At the vdW-DF2 level, SnBiSe3 (space group No. 148) (+1.6% biaxial strain parallel to (0001), zero out-of-plane strain) shows a calculated band-gap energy of 0.00 eV.
According to LDA, Ti2PBi (space group No. 194) has a heat of formation of -0.88 eV per atom.
At the AM05 level, 4H-Ag (-1% strain applied along the [0001] axis) shows a density of states within about 0.2 eV of the Fermi energy of 0.278 states/eV per atom and a mean Fermi speed of 13.51 10⁵ m/s.
At the r²SCAN level, scheelite-type YVO4 ((100)-plane biaxial strain: -1.2%) (remark: doubtful) shows a direction-averaged hole mass mh (harmonic mean) of 2.107 m_e.